First-principles data

formula, case, method, result
first intermediate in the aqueous cleavage of the Hf-O bond of Hf(OH)3-OZr(OH)3 (a cluster model of doped or mixed HfO2) by H3PO4, "3 further explicit waters, etchant at 1 mol/L, a path on which the metal first binds the new group; at this point: with the bond whole and a new group other than water on the metal", ωB97M-V/SMD//B3LYP-D4, bond order (Wiberg) of the Hf–O linkage to the departing fragment 0.49
first intermediate on the reaction profile for Hf-O bond breaking in water with HF as the etchant (HfO₂ represented by the Hf(OH)₃-OHf(OH)₃ cluster), "1 further explicit water, etchant at 1 mol/L, a path on which the metal first binds the new group; at this point: with the bond whole and a new group other than water on the metal", ωB97M-V/SMD//B3LYP-D4, bond order (Wiberg) of the Hf–O linkage to the departing fragment 0.74; IAO atomic charge at the Hf centre 1.73 e; IAO-derived partial atomic charge on the O being displaced -0.88 e; Hf–F Wiberg index for the newly created bond 0.60
"TS3 (aqueous Hf–O cleavage by HF₂⁻, Hf(OH)₃-OHf(OH)₃ cluster model of HfO₂)", "3 further explicit waters, etchant at 1 mol/L, a path on which the metal first binds the new group; at this point: Hf-O breaks", ωB97M-V/SMD//B3LYP-D4, bond order (Wiberg) of the Hf–O linkage to the departing fragment 0.07; IAO atomic charge at the Hf centre 1.83 e; IAO-derived partial atomic charge on the O being displaced -0.86 e